Simulation summary

| Compound | Method | Remark | Calculated band gap of the dielectric [eV] |
|---|---|---|---|
| amorphous Al1O0.6N0.6 on Si3Ge | dielectric-dependent PBE0 | a learned potential made the glass; this method failed its lab check | 4.699 |
| Ga$_{0.9}$Y$_{0.1}$O$_{1.5}$/4H-SiC interface | dielectric-dependent PBE0 | a learned potential made the glass | 4.870 |
| Al$_{0.6}$B$_{0.4}$O$_{0.33}$N$_{0.78}$/Si interface | dielectric-dependent PBE0 | a learned potential made the glass; this method failed its lab check | 5.069 |
| amorphous Ga0.8B0.2O0.91N0.39 on GaN | dielectric-dependent PBE0 | a learned potential made the glass | 3.967 |
| P$_{2}$Si$_{2}$O$_{9}$/GaN interface | dielectric-dependent PBE0 | a learned potential made the glass | 9.200 |
| Tm$_{0.6}$B$_{0.4}$O$_{1.5}$/Si interface | dielectric-dependent PBE0 | a learned potential made the glass; this method failed its lab check; 4f levels left out | 6.841 |
| In$_{2}$Zn$_{2}$O$_{5}$/GaN interface | dielectric-dependent PBE0 | a learned potential made the glass | 2.437 |
| B$_{0.6}$Al$_{0.4}$O$_{1.5}$/Si interface | dielectric-dependent PBE0 | a learned potential made the glass; this method failed its lab check | 8.820 |
| Ga$_{0.6}$Lu$_{0.4}$O$_{1.5}$/4H-SiC interface | dielectric-dependent PBE0 | a learned potential made the glass | 5.097 |
| Al$_{2}$Ti$_{2}$O$_{7}$/1L-WS$_{2}$ interface | dielectric-dependent PBE0 | a learned potential made the glass; this method failed its lab check | 5.570 |
| ErPrO$_{3}$/AlGaAs$_{2}$ interface | dielectric-dependent PBE0 | a learned potential made the glass; this method failed its lab check; 4f levels left out | 5.191 |
| La$_{0.9}$Y$_{0.1}$O$_{1.5}$/4H-SiC interface | dielectric-dependent PBE0 | a learned potential made the glass | 5.125 |
| Ti$_{0.9}$Dy$_{0.1}$O$_{1.95}$/Ga$_{2}$AsP interface | dielectric-dependent PBE0 | a learned potential made the glass; this method failed its lab check; 4f levels left out | 4.554 |
| amorphous Y0.7Ga0.3O1.5 on Ge | dielectric-dependent PBE0 | a learned potential made the glass; this method failed its lab check | 5.531 |
| amorphous La0.6Ba0.4O1.3 on Ge | dielectric-dependent PBE0 | a learned potential made the glass; this method failed its lab check | 4.510 |
| Hf$_{0.5}$In$_{0.5}$O$_{1.5}$N$_{0.17}$/4H-SiC interface | dielectric-dependent PBE0 | a learned potential made the glass | 3.605 |
| Nb$_{0.9}$Dy$_{0.1}$O$_{1.75}$N$_{0.44}$/4H-SiC interface | dielectric-dependent PBE0 | a learned potential made the glass; 4f levels left out | 3.781 |
| amorphous Ta0.9Zr0.1O2.45 on GaN | dielectric-dependent PBE0 | a learned potential made the glass | 5.624 |
| Si$_{0.9}$Ba$_{0.1}$O$_{1.9}$/4H-SiC interface | dielectric-dependent PBE0 | a learned potential made the glass | 8.278 |
| Nb$_{0.9}$Mg$_{0.1}$O$_{1.43}$N$_{0.61}$/GaN interface | dielectric-dependent PBE0 | a learned potential made the glass | 3.285 |
| Hf$_{0.8}$Mg$_{0.2}$O$_{1.8}$/1L-MoSe$_{2}$ interface | dielectric-dependent PBE0 | a learned potential made the glass; this method failed its lab check | 6.189 |
| Ta$_{0.8}$Ti$_{0.2}$O$_{2.4}$/GaN interface | dielectric-dependent PBE0 | a learned potential made the glass | 5.442 |
| Hf$_{0.8}$Al$_{0.2}$O$_{1.9}$/1L-WSe$_{2}$ interface | dielectric-dependent PBE0 | a learned potential made the glass; this method failed its lab check | 6.390 |
| Si$_{0.9}$Al$_{0.1}$O$_{1.95}$/SiGe$_{3}$ interface | dielectric-dependent PBE0 | a learned potential made the glass; this method failed its lab check | 9.318 |
| Ge$_{0.7}$Er$_{0.3}$O$_{1.85}$/GaN interface | dielectric-dependent PBE0 | a learned potential made the glass; 4f levels left out | 5.880 |
| Hf$_{0.9}$In$_{0.1}$O$_{1.95}$/Si interface | dielectric-dependent PBE0 | a learned potential made the glass; this method failed its lab check | 5.701 |
| Si$_{0.7}$Ta$_{0.3}$O$_{1.84}$N$_{0.2}$/4H-SiC interface | dielectric-dependent PBE0 | a learned potential made the glass | 6.568 |
| amorphous Sn0.9Si0.1O2 on InGaAs2 | dielectric-dependent PBE0 | a learned potential made the glass; this method failed its lab check | 3.471 |
| amorphous Al0.9Mg0.1O1.24N0.14 on GaN | dielectric-dependent PBE0 | a learned potential made the glass | 6.461 |
| Ba$_{2}$Ta$_{2}$O$_{7}$/GaN interface | dielectric-dependent PBE0 | a learned potential made the glass | 6.218 |
| Ga$_{0.9}$Be$_{0.1}$O$_{1.45}$/GaN interface | dielectric-dependent PBE0 | a learned potential made the glass | 4.773 |
| amorphous Sc2O3 on monolayer MoSe2 | dielectric-dependent PBE0 | a learned potential made the glass; this method failed its lab check | 5.777 |